Computed values

When W2Cr in No. 139 is calculated with r2SCAN, the total DOS at the Fermi energy calculated with SOC is 0.45 per eV per atom and the cohesive energy with SOC is 6.08 eV/atom.
We ran r2SCAN+U on Ba3TiTa2O9 in P-1 and found that its total DOS at the Fermi energy calculated with SOC is 0.03 per eV per atom.
We ran r2SCAN on InGa4Sn in No. 191 and found that its total DOS at the Fermi energy calculated with SOC is 0.40 per eV per atom.
We ran r2SCAN on Zr2Ni3IrSi4 in P-4m2 and found that its total DOS at the Fermi energy calculated with SOC is 0.28 per eV per atom and its cohesive energy with SOC is 5.87 eV/atom.
When ScHf3Zr3 in P63/m is calculated with r2SCAN, the total DOS at the Fermi energy calculated with SOC is 0.63 per eV per atom and the cohesive energy with SOC is 5.56 eV/atom.
When LaPt2As2 in I4/mmm is calculated with r2SCAN, the total DOS at the Fermi energy calculated with SOC is 0.45 per eV per atom.
We ran r2SCAN+rVV10 on AgNTe2 in Cmmm and found that its total DOS at the Fermi energy calculated with SOC is 0.33 per eV per atom.
When HfAgZn2 in Cmcm is calculated with r2SCAN, the total DOS at the Fermi energy calculated with SOC is 0.52 per eV per atom.